m-HfO2, H interstitial defect adjacent to substitutional C on the O site, O site surrounded by 3 Hf atoms averaging 2.08 Å away, m_tot(q = +1) = 0 μB, m_tot(q = 0) = 1 μB by HSE06 + one-dimensional multiphonon theory (remark: it has rearranged away from the named sites; a lower electronic state was found; one charge is never the lowest (negative U); the carrier changes its orbital on the way; one vibration describes it poorly; from an extrapolated curve; other routes probably dominate; near or past the s-wave limit, so it only shows fast capture; such values missed their lab check badly, and real capture can be far faster) -> direct multiphonon-emission cross section for conduction-band electron capture at room temperature, q = +1 4.3e-15 cm², direct multiphonon-emission cross section for conduction-band electron capture at 150 K, q = +1 2e-15 cm², direct multiphonon-emission cross section for conduction-band electron capture at 450 K, q = +1 9.8e-15 cm², electron capture coefficient C_n at room temperature by direct multiphonon capture, initial charge state +1 4e-08 cm³/s, thermal activation energy of σ_n near 300 K, electron capture at q = +1 0.05 eV
wurtzite GaN [P6_3mc], W interstitial defect, net magnetization 0 μB (q = +4), 1 μB (q = +3), metastable geometry for q = +3 by HSE06 + one-dimensional multiphonon theory (remark: the carrier changes its orbital on the way; from an extrapolated curve; other routes probably dominate; such values missed their lab check badly, and real capture can be far faster) -> direct multiphonon-emission cross section for conduction-band electron capture at room temperature, q = +4 1.5e-15 cm², direct multiphonon-emission cross section for conduction-band electron capture at 150 K, q = +4 5.6e-16 cm², direct multiphonon-emission cross section for conduction-band electron capture at 450 K, q = +4 3.5e-15 cm², electron capture coefficient C_n at room temperature by direct multiphonon capture, initial charge state +4 4e-08 cm³/s, thermal activation energy of σ_n near 300 K, electron capture at q = +4 0.05 eV
4H-SiC, substitutional Mo on the Si site, at the k site of Si, total magnetic moment 1 μ_B for q = +1 and 2 μ_B for q = 0 by HISS + one-dimensional multiphonon theory with HSE06 coupling (remark: from an extrapolated curve; other routes probably dominate; such values missed their lab check badly, and real capture can be far faster) -> σ_p(T = 300 K) for direct multiphonon capture of a hole at a defect of charge 0 1.7e-19 cm²
diamond cubic Si, lattice vacancy adjacent to substitutional Sn, net spin moment: 1 μB for charge -1, 0 μB for charge -2 by HISS + one-dimensional multiphonon theory with HSE06 coupling (remark: it has rearranged away from the named sites; other routes probably dominate; such values missed their lab check badly, and real capture can be far faster) -> direct multiphonon-emission cross section for conduction-band electron capture at room temperature, q = -1 6.4e-19 cm²
InGaZnO4 [P2/m], interstitial H next to interstitial O, with its cations ordered, net spin 1 μB at charge 0 and 0 μB at charge -1 by HSE06 + one-dimensional multiphonon theory (remark: one charge is never the lowest (negative U); near or past the s-wave limit, so it only shows fast capture; such values missed their lab check badly, and real capture can be far faster) -> σ_p(T = 300 K) for direct multiphonon capture of a hole at a defect of charge -1 3.8e-13 cm², σ_p(T = 150 K) for direct multiphonon capture of a hole at a defect of charge -1 6.3e-13 cm², σ_p(T = 450 K) for direct multiphonon capture of a hole at a defect of charge -1 3.3e-13 cm², nonradiative hole capture coefficient at room temperature, direct multiphonon emission, for a centre initially in charge state -1 3.1e-06 cm³/s, E_a of the hole-capture cross-section σ_p(T) around 300 K (initial charge state q = -1) -0.01 eV
beta-Si3N4 [P63/m], S on N's site, on the N site with 3 Si neighbours at a mean 1.73 Å, net spin 0 μB at charge +1 and 1 μB at charge 0 by HISS + one-dimensional multiphonon theory with HSE06 coupling (remark: one charge is never the lowest (negative U); one vibration describes it poorly; from an extrapolated curve; near or past the s-wave limit, so it only shows fast capture; such values missed their lab check badly, and real capture can be far faster) -> direct multiphonon-emission cross section for conduction-band electron capture at room temperature, q = +1 4e-13 cm²